Calculations on Cu2ZnSiS4 (Pmn21) with DFT-r2SCAN yield a lattice thermal conductivity in its best direction at 300 K by the Boltzmann equation in r2SCAN of 8.53 W/(m K).
Calculations on strontium monouranate (SrUO4) (R-3m, no. 166) with DFT-r2SCAN yield a lattice thermal conductivity in its best direction at 300 K by the Boltzmann equation in r2SCAN of 8.16 W/(m K).
Calculations on HgInPSe (R3m, no. 160) with DFT-r2SCAN yield a lattice thermal conductivity in its best direction at 300 K by the Boltzmann equation in r2SCAN of 2.48 W/(m K) and a rise in the lattice thermal conductivity in r2SCAN at 300 K with one isotope of each element of 0.34 %.
With DFT-r2SCAN, we obtain for titanium(IV) oxysulfate (TiO(SO4)) (C2/c, no. 15) a lattice thermal conductivity in its best direction at 300 K by the Boltzmann equation in r2SCAN of 3.97 W/(m K).
Calculations on Ga8SbAs7 (F-43m, no. 216) with DFT-r2SCAN yield a lattice thermal conductivity in its best direction at 300 K by the Boltzmann equation in r2SCAN of 28.12 W/(m K).
With r²SCAN+rVV10, we obtain for ZnAlAsS (R3m, no. 160) a lattice thermal conductivity in its best direction at 300 K by the Boltzmann equation in r2SCAN of 19.95 W/(m K).
With DFT-r2SCAN, we obtain for PbLa3O6 (R-3) a lattice thermal conductivity in its best direction at 300 K by the Boltzmann equation in r2SCAN of 2.44 W/(m K).
Calculations on Hf3MoN6 (Cmc21) with DFT-r2SCAN yield a lattice thermal conductivity in its best direction at 300 K by the Boltzmann equation in r2SCAN of 7.32 W/(m K).
With DFT-r2SCAN, we obtain for NaGaO2 (Pna21) a lattice thermal conductivity in its best direction at 300 K by the Boltzmann equation in r2SCAN of 10.52 W/(m K) and a rise in the lattice thermal conductivity in r2SCAN at 300 K with one isotope of each element of 0.54 %.
With DFT-r2SCAN, we obtain for Cd3Te2S (Cc, no. 9) (temperature: 300) a lattice thermal conductivity in its best direction at 300 K by the Boltzmann equation in r2SCAN of 3.90 W/(m K), a mean lattice thermal conductivity with one isotope of each element at 300 K by the Boltzmann equation in r2SCAN of 3.61 W/(m K), a share of the heat-carrying phonons' scattering that is by four-phonon collisions at 300 K by the Boltzmann equation in r2SCAN of 20.7 %, a free path beyond which half of the heat is carried at 300 K by the Boltzmann equation in r2SCAN of 172.5 nm, a lattice thermal conductivity along a at 300 K by the Boltzmann equation in r2SCAN of 3.66 W/(m K) and a lattice thermal conductivity along b at 300 K by the Boltzmann equation in r2SCAN of 3.33 W/(m K).
With DFT-r2SCAN, we obtain for ZnGeAsP (I212121, no. 24) a lattice thermal conductivity in its best direction at 300 K by the Boltzmann equation in r2SCAN of 23.37 W/(m K).
With DFT-r2SCAN, we obtain for BaSr3O4 (Pm-3m, no. 221) a lattice thermal conductivity in its best direction at 300 K by the Boltzmann equation in r2SCAN of 4.01 W/(m K).
With DFT-r2SCAN, we obtain for Ba2SrTeO6 (R-3) a lattice thermal conductivity in its best direction at 300 K by the Boltzmann equation in r2SCAN of 0.89 W/(m K).
With r²SCAN+rVV10, we obtain for Bi2AsS2 (C2/m, no. 12) a lattice thermal conductivity in its best direction at 300 K by the Boltzmann equation in r2SCAN of 3.49 W/(m K).
Calculations on LuTiSbO6 (P312, no. 149) with DFT-r2SCAN yield a lattice thermal conductivity in its best direction at 300 K by the Boltzmann equation in r2SCAN of 9.10 W/(m K).
With r²SCAN+rVV10, we obtain for Mg3P2 (P42/nmc) a lattice thermal conductivity in its best direction at 300 K by the Boltzmann equation in r2SCAN of 5.08 W/(m K).